monoclinic HfO2 of space group P21/c doped with La (6.25% of cation sites) and Al (6.25% of cation sites), compensated by vacancies on 3.12% of O sites, σ = 0, single SQS configuration, Hf28La2Al2O62; r²SCAN+rVV10 (remark: not checked against measurements); computed band gap (counting any defect levels): 4.58 eV
monoclinic P21/c phase of ZrO2 with 12.5% of its cations replaced by silicon atoms grouped on neighbouring sites, Zr28Si4O64 supercell, zero stress; r²SCAN+rVV10 (remark: not checked against measurements; the monoclinic phase is strongly distorted); computed band gap (counting any defect levels): 3.94 eV
Sc-substituted wurtzite AlN (50% cation-site substitution), uniform switching path through layered-hexagonal, (0001) film, ε_biax = +2%, one quasirandom Al24Sc24N48 cell; HSE06 on r²SCAN+rVV10 geometries; computed band gap (at the transition state): 2.12 eV
polar orthorhombic (Pca21) ZrO2 with Al on 6.25% of the cation sites and Ta on 6.25% of the cation sites, (001) film at 0% biaxial strain, one quasi-random Zr28Al2Ta2O64 cell; GGA-PBEsol (remark: not checked against measurements); computed band gap (counting any defect levels): 3.66 eV
AbBcA BaCcB-stacked bilayer Ga2Se3 (α-In2Se3 structure) with the tetrahedral sides facing outward, anion positions in capital letters, lowest atomic plane first; HSE06 on r²SCAN+rVV10 geometries (remark: not checked against measurements); computed band gap: 1.71 eV
Sc-doped layered hexagonal GaN (8.33% of cation sites, layers held flat), ε_xx = ε_yy = -3% referred to the wurtzite phase's (0001) plane, one SQS realization, Ga44Sc4N48; r²SCAN+rVV10 (remark: the same calculation in HSE06 missed its lab check); computed band gap (counting any defect levels): 2.14 eV
5-layer stack of WS2 in AbA BcB CbC AcA CaC stacking, anion positions in capital letters, lowest atomic plane first; rev-vdW-DF2 (remark: not checked against measurements); computed band gap: 1.06 eV
wurtzite MgO with 3 Be for Mg in 16 formula units, one special quasirandom structure, stress-free, space group P1; HSE06 on r²SCAN+rVV10 geometries (remark: not checked against measurements; the wurtzite cell's phonons weren't tested); computed band gap: 5.05 eV
t-Hf0.5Zr0.5O2:Ga (P42/nmc) with 12.5% Ga on the cation sublattice and 3.12% charge-compensating V_O on the O sublattice, σ = 0, single SQS configuration, Hf14Zr14Ga4O62; HSE06 on r²SCAN+rVV10 geometries (remark: not checked against measurements; the tetragonal cell is distorted, and is tetragonal only on average); computed band gap (counting any defect levels): 5.38 eV
the 180° domain wall on (11-20) in wurtzite BeO, the armchair inversion boundary, at +2% biaxial strain across the polar axis; HSE06 on r²SCAN+rVV10 geometries (remark: not checked against measurements; small changes of the gap are unreliable); computed band gap (of a single domain, on the supercell's k-mesh): 9.21 eV; computed band gap (with the walls, on the supercell's k-mesh): 9.11 eV; valence band edge relative to a single domain's: 0.07 eV; conduction band edge relative to a single domain's: -0.03 eV
polar Pca2₁ ZrO2 containing Be on 3.12% of cation sites together with compensating O-site vacancies on 1.56% of O sites, cell relaxed to zero stress, single Zr31BeO63 SQS, all units switched together through Pbcm, oxygen penetrating the cation planes; HSE06 on r²SCAN+rVV10 geometries; computed band gap (at the transition state): 4.61 eV
Pca21-phase ZrO2 with germanium on 3.12% of its cation sites and charge-uncompensated vacancies on 3.12% of its O sites, stress-free, single Zr31GeO62 special quasirandom structure, collective polarization reversal through the nonpolar tetragonal intermediate; HSE06 on r²SCAN+rVV10 geometries; computed band gap (at the transition state): 2.33 eV